Computed values

- η-Mn₃N₂ (001) surface: r²SCAN work function 3.42 eV
- TiSn₇O₁₆ in Immm, no. 71: r²SCAN net magnetic moment 0.00 μB/atom
- Pb3SnTe4 in R-3m: r²SCAN+rVV10 shear modulus 28.4 GPa, Young's modulus 70 GPa
- ordered ZnSnAs₁.₅P₀.₅ in C2, no. 5: r²SCAN+rVV10 shear modulus 38 GPa, Young's modulus 95 GPa
- white P in P1̄, no. 2: HSE calculated band gap 3.77 eV; vs experimental value: band gap = 1.9 eV (fibrous red phosphorus)
- NiAs-type AuSn (112̄4) surface: r²SCAN surface energy 0.71 J/m2
- Rh₂Cd₅ in Pbam, no. 55: r²SCAN formation energy -0.20 eV/atom
- TcCuAl₂ in P4/mmm, no. 123: the RPA on the volume (on r²SCAN's orbitals) volume by the RPA 13.49 Å³ per atom
- ordered CuGaTe₁.₅Se₀.₅ in C2, no. 5: r²SCAN formation energy -0.39 eV/atom
- Gd₃YO₆ in R3̄, no. 148: r²SCAN (remark: not an altermagnet) spin polarisation of a current along its best direction 0.00 %, largest altermagnetic splitting 0.00 eV, mean altermagnetic splitting 0.000 eV
- TiCu₄Al in P3m1, no. 156: r²SCAN shear modulus 51 GPa, Young's modulus 138 GPa
- ZrMnSi₂ (101) surface in Immm, no. 71: r²SCAN work function 3.36 eV